Calculated properties

compound  space group  functional  result
orthorhombic perovskite InPrO3  -  DFT-r2SCAN  electrons per atom (filled shells, O 2p) 4.9; band centre from the valence band top (filled shells, O 2p) -1.59 eV
GaNi12As3  P4/mmm  DFT-r2SCAN  electrons per atom (filled shells, Ni 3d) 8.9; band centre from the Fermi level (filled shells, Ni 3d) -2.12 eV; electrons per atom (filled shells, Ga 4s) 1.3; band centre from the Fermi level (filled shells, Ga 4s) -7.72 eV; electrons per atom (filled shells, Ga 4p) 2.5; band centre from the Fermi level (filled shells, Ga 4p) -4.45 eV
BiSnAu2  Pm  DFT-r2SCAN  electrons per atom (filled shells, Au 5d) 9.6; band centre from the Fermi level (filled shells, Au 5d) -4.81 eV; electrons per atom (filled shells, Sn 5s) 1.8; band centre from the Fermi level (filled shells, Sn 5s) -6.88 eV; electrons per atom (filled shells, Sn 5p) 2.5; band centre from the Fermi level (filled shells, Sn 5p) -3.39 eV
Ge2W9O27  Cm  r2SCAN+U  electrons per atom (filled shells, Ge 4s) 1.6; band centre from the Fermi level (filled shells, Ge 4s) -6.75 eV; electrons per atom (filled shells, Ge 4p) 1.1; band centre from the Fermi level (filled shells, Ge 4p) -4.89 eV; electrons per atom (filled shells, W 5d) 3.1; band centre from the Fermi level (filled shells, W 5d) -6.38 eV
InTi6Sb  Amm2  DFT-r2SCAN  electrons per atom (filled shells, Sb 5s) 1.5; band centre from the Fermi level (filled shells, Sb 5s) -10.67 eV; electrons per atom (filled shells, Sb 5p) 3.8; band centre from the Fermi level (filled shells, Sb 5p) -4.07 eV
CdPbLi2F8  Cmmm  DFT-r2SCAN  electrons per atom (filled shells, F 2p) 5.7; band centre from the valence band top (filled shells, F 2p) -2.21 eV
Cs3UCl6  P21/c  r2SCAN+U  electrons per atom (filled shells, Cs 5p) 6.0; band centre from the valence band top (filled shells, Cs 5p) -9.16 eV; electrons per atom (filled shells, U 6d) 1.7; electrons per atom (filled shells, U 5f) 3.2; band centre from the valence band top (filled shells, U 5f) -0.07 eV; electrons per atom (filled shells, Cl 3p) 5.6
Al4La17Si9N33  F-43m  DFT-r2SCAN  electrons per atom (filled shells, La 5d) 1.3; band centre from the valence band top (filled shells, La 5d) -2.28 eV; electrons per atom (filled shells, La 4f) 0.2; band centre from the valence band top (filled shells, La 4f) -1.36 eV; electrons per atom (filled shells, Al 3p) 0.8; band centre from the valence band top (filled shells, Al 3p) -3.09 eV